First-principles data

Crystal	Case	Method	Remark	net growth per cycle of silicon at a deposition temperature of 100 °C [atoms/nm²]	net growth per cycle of titanium at a deposition temperature of 100 °C [atoms/nm²]
thermal ALD of TiSi2 on Si-terminated C49-TiSi2(021) (axes a < c < b) from TiCl4, then SiH3N(CH3)2	doses: 10 Pa for 2 s then 100 Pa for 10 s, with 5 s purges	a mean-field microkinetic model on rev-vdW-DF2 (worse than guessing on published processes)	this model missed its lab check; no growth of TiSi2, with solid C favoured; that may be false, as this functional puts deposition too far uphill; not yet steady	0.00	0.00